1. Ca3Zn6Ga5 (space group Pmmn, no. 59): r²SCAN Bader volume averaged over Ca sites 13.7 Å3, Bader volume averaged over Zn sites 18.2 Å3, Bader volume averaged over Ga sites 21.5 Å3
2. Ba2Au6AlSi (space group Immm, no. 71): r²SCAN Bader volume averaged over Ba sites 26.8 Å3, Bader volume averaged over Au sites 28.8 Å3, Bader volume averaged over Al sites 6.7 Å3, Bader volume averaged over Si sites 11.7 Å3
3. BaSe3 (space group P-421m, no. 113): r2SCAN+rVV10 Bader volume averaged over Ba sites 26.2 Å3, Bader volume averaged over Se sites 28.8 Å3
4. Pt5Si (space group C2/m): r²SCAN Bader volume averaged over Pt sites 16.7 Å3, Bader volume averaged over Si sites 7.4 Å3
5. Ni2Cu6Au (space group R-3m, no. 166): r²SCAN Bader volume averaged over Ni sites 11.8 Å3, Bader volume averaged over Cu sites 11.2 Å3, Bader volume averaged over Au sites 17.4 Å3
6. BaCuTaSe4 (space group P21/m, no. 11): r2SCAN+rVV10 Bader volume averaged over Ba sites 29.1 Å3, Bader volume averaged over Cu sites 14.4 Å3, Bader volume averaged over Ta sites 15.3 Å3, Bader volume averaged over Se sites 33.4 Å3
7. Ni9Zn2Sn (space group P4/mmm, no. 123): r²SCAN Bader volume averaged over Ni sites 11.4 Å3, Bader volume averaged over Zn sites 10.5 Å3, Bader volume averaged over Sn sites 14.5 Å3
8. Sc9MgIn2 (space group P4/mmm, no. 123): r²SCAN Bader volume averaged over Sc sites 19.3 Å3, Bader volume averaged over Mg sites 25.2 Å3, Bader volume averaged over In sites 40.7 Å3